Computed values

When KGeP [R3m, #160] is calculated with SG4, the elastic constant C13 is 15.65 GPa, the elastic constant C33 is 74.04 GPa, the elastic constant C44 is 21.57 GPa, the Poisson's ratio (Hill average) is 0.225, the longitudinal speed of sound in a polycrystal is 4.865 km/s and the transverse speed of sound in a polycrystal is 2.897 km/s. When ilmenite-type LiNbO3 [R-3] (+1.5% shear strain between [1-100] and [11-20]) is calculated with r2SCAN, the energy relative to the unstrained cell is 0.450 meV/atom and the shear stress is 0.865 GPa. When K3LuBrCl5 [P1, #1] is calculated with HSE06, the formation energy is -2.2 eV/atom. We ran PBEsol on HfSn2O6 [P-31m, #162] (constrained to the HfPt2O6 lattice) and found that its computed smallest direct gap is 3.349 eV. When LiSr2AuO4 [P4/mmm] is calculated with PBEsol, the elastic Debye temperature is 378.2 K. We ran r2SCAN+D3(BJ) on Ge3S5Se [Cm, #8] (remark: doubtful) and found that its mean electron effective mass is 0.35 m_e. When BaCu2SiTe3Se [Cm, #8] is calculated with rev-vdW-DF2, the computed band gap is 0.4 eV. We ran PBEsol on MgBeGe2As4 [I-4, #82] (remark: doubtful) and found that its mean electronic relative permittivity is 13.52 and its long-wavelength refractive index (mean over directions) is 3.676. When Pb4CGe3 [P3m1, #156] is calculated with r2SCAN, the density is 7.954 g/cm³, the mean distance to the nearest neighbour is 2.504 Å, the lattice constant a is 3.837 Å, the lattice constant c is 17.33 Å and the mean distance from the Pb site to its first shell of neighbours is 2.883 Å. We ran rVV10 on W3Rh5 [Amm2, #38] and found that its volume is 15 Å³/atom. When ScRh2NiB [P4/mmm, #123] is calculated with MACE-MPA-0 (machine-learned potential), the bulk modulus is 177 GPa. We ran LDA on CsSbO2 [C2/c] and found that its volume is 22 Å³/atom. We ran r2SCAN on ordered Sc0.75Ga0.25N [Pmmm, #47] and found that its longest distance from Sc to its first shell of neighbours is 2.252 Å. When Ni3Ge [P6_3/mmc, #194] (uniaxial strain ε = +1.2% along [1-100]) is calculated with PBEsol, the lowest optical phonon at the zone centre (negative if imaginary) is 44.13 cm⁻¹. When Cs2PtH4 [I4/mmm, #139] is calculated with PBEsol (remark: without LO-TO splitting), the highest zone-center phonon frequency is 2051 cm-1. When Mg2Al2S3Te2 [P-3m1, #164] (under 3 GPa) is calculated with r2SCAN+D4, the computed band gap is 2.5 eV.